Simulation summary

Within r2SCAN, AuPt2 in I4/mmm, tetragonal is found to have a N(E) within ~0.2 eV of EF of 1.181 states/eV per atom and a mean magnitude of the group velocity on the Fermi surface of 3.756 10⁵ m/s.

Within PBEsol, BaMgCu2 in R-3m is found to have a N(E) within ~0.2 eV of EF of 0.565 states/eV per atom, a mean magnitude of the group velocity on the Fermi surface of 5.250 10⁵ m/s, an isotropic shear modulus μ (Hill approximation) of 16.13 GPa, a VRH-averaged elastic modulus E of 42.70 GPa, a second-order elastic constant C11 of 78.61 GPa and a second-order elastic constant C12 of 43.90 GPa.

Within LDA, PdIrGeSi in P4mm is found to have a N(E) within ~0.2 eV of EF of 0.463 states/eV per atom and a mean magnitude of the group velocity on the Fermi surface of 5.136 10⁵ m/s.

Within PBEsol, Nb2GeSn in R-3m, rhombohedral (at the lattice parameters of Pb2GeSn) is found to have a N(E) within ~0.2 eV of EF of 1.204 states/eV per atom.

Ta5Si in Cmmm, orthorhombic was studied in BEEF-vdW, where its N(E) within ~0.2 eV of EF equals 0.738 states/eV per atom.

CuBiO4 in Cmmm, orthorhombic was studied in SCAN, where its N(E) within ~0.2 eV of EF equals 0.374 states/eV per atom.

Within r2SCAN, Nb4AsP3 in C2, monoclinic ((001) in-plane biaxial strain of +1.5%) is found to have a N(E) within ~0.2 eV of EF of 0.120 states/eV per atom, an E_strain of 9.418 meV/atom and an average in-plane normal stress (+ tensile, − compressive) of 5.921 GPa.

Within AM05, Mg3Al in Fm-3m is found to have a N(E) within ~0.2 eV of EF of 0.392 states/eV per atom and a mean magnitude of the group velocity on the Fermi surface of 11.40 10⁵ m/s.